DFT results

When the reaction C2H6* → 2 CH3* on Si-terminated C49-TiSi2(021) (axes a < c < b) is calculated with rev-vdW-DF2, the d_TS(C–C) of the breaking bond is 2.19 Å, the ν_imag of the transition state (magnitude, slab frozen) is 772 cm^-1, the q_Bader(ads) at the TS is -0.23 e and the E_ZPE(TS) − E_ZPE(IS) is -0.14 eV.
When a parallel bilayer of SnSe2 on GaSe midway between AbbA BcA and AbbA CaB stacking (sites lettered from the bottom, anions in capitals, strained to a common lattice) is calculated with optB86b-vdW (remark: not checked against measurements; sensitive to the choice of valence shells), the stacking energy ΔE referenced to AbbA BcA is 17.91 meV per unit cell and the perpendicular distance between facing atomic planes of neighbouring layers is 3.250 Å.
We ran HSE06 on r²SCAN+rVV10 geometries on perovskite CaTiO3 with 2 La for Ca and 2 Sc for Ti in 8 formula units (one quasi-random cell, stress-free, space group P1) (remark: not checked against measurements) and found that its calculated energy gap is 3.74 eV.
When an O atom (bonded to 1 In and 3 Ga; to 1 In and 2 Ga without the defect; 3.44 Å from the defect) at an O vacancy holding one H (charge -1; as H on metal; the missing O was bonded to 1 In, 1 Ga and 2 Zn; nearest metals Ga at 2.0 Å, In at 2.1 Å, Zn at 2.3 Å, Zn at 2.4 Å and In at 3.6 Å) in amorphous InGaZnO4 is calculated with DFT (r2SCAN) (remark: not checked against measurements; a learned potential made the glass; it may ionize in a larger cell; metals trap two of the electrons, and in HSE06 such forms are almost never as stable as charge +1; without the cell's charged background, about 0.2 eV higher per unit of positive charge; with the core hole its sign may differ), the initial-state O 1s core-level shift (CLS) from the mean O binding energy in the defect-free film is 0.21 eV and the O 1s binding energy shift in the initial-state approximation, relative to the same atom without the defect is 0.37 eV.
When breakdown of SiF3CH3 already adsorbed on ruthenium (0001) into CH3* and SiF3* is calculated with rev-vdW-DF2 (remark: not checked against measurements), the energy of reaction with all species adsorbed separately is -0.82 eV.
We ran a collision-limit estimate on PBE0-D3(BJ) on the gas-phase reaction TeH(NEt2) → TeH + NEt2 (remark: not checked against measurements; spin-orbit coupling is treated only roughly) and found that its upper-limit estimate of log10(k_∞ / s⁻¹) at T = 200 °C is 0.7, its upper-limit estimate of log10(k_∞ / s⁻¹) at T = 300 °C is 3.7 and its upper-limit estimate of log10(k_∞ / s⁻¹) at T = 400 °C is 5.7.
When an isolated slab with 8 metal-atom layers built from bulk P42/nmc HfO2 in the (112) orientation (indexed on a 3.6 × 3.6 × 5.2 Å cell, with 1 × (3 O replaced by 2 N) on each face per 36 Å² cell) is calculated with r²SCAN+rVV10 (remark: not checked against measurements; the film left that phase as it relaxed, and what it became depends on the search), the mean cation q_Bader (cation layer 1 from the higher-E_vac face) is 2.46 e, the mean cation q_Bader (cation layer 2 from the higher-E_vac face) is 2.57 e, the mean cation q_Bader (cation layer 3 from the higher-E_vac face) is 2.64 e, the mean cation q_Bader (cation layer 4 from the higher-E_vac face) is 2.67 e, the mean cation q_Bader (cation layer 5 from the higher-E_vac face) is 2.66 e and the mean cation q_Bader (cation layer 6 from the higher-E_vac face) is 2.64 e.
We ran transition-state theory on r²SCAN+rVV10 on the reaction O-H* + HfCl4 → O-HfCl3* + HCl on TiN(111) with θ(O) = 1 at the next N sites and θ(H) = 1/3 on top of the O (0.93 nm² cell, gas at 10 Pa) (remark: this method missed its lab check on sticking probabilities; a higher saddle may lie on the way; other bonds change too) and found that its log k_b (base 10, backward reaction, s⁻¹) at 250 °C is 6.4 and its log10 γ (γ = reaction probability per collision) at 250 °C is 0.0.